| compound | system | functional | remark | result |
|---|---|---|---|---|
| cubic diamond (C) | Na substitutional (NaC), charge -1, spin 1, about C2v symmetry, nucleus: C with 3 C at 1.47 to 1.48 Å and 1 Na at 1.87 Å, with the most spin, mean of 2 alike | r2SCAN on HSE06 geometries | in a test radical the isotropic part was over 25% off the all-electron value | ¹³C isotropic hyperfine parameter a_iso 64.0 MHz; ¹³C anisotropic hyperfine parameter b (A∥ = a + 2b) 37.7 MHz |
| 4H-SiC | Ti–C defect pair (Ti_Si–C_i), 4H polytype, charge -1, spin 1/2, on the quasi-cubic site of Si, about Cs symmetry, nucleus: C with 1 C at 1.38 Å, 1 Si at 1.71 Å and 1 Ti at 1.91 Å, part of the defect and with the most spin | DD-PBE0 on HSE06 geometries | - | ¹³C isotropic hyperfine parameter a_iso 37.4 MHz; ¹³C anisotropic hyperfine parameter b (A∥ = a + 2b) 43.4 MHz; net unpaired spin inside the atomic Voronoi polyhedron 0.460 electrons |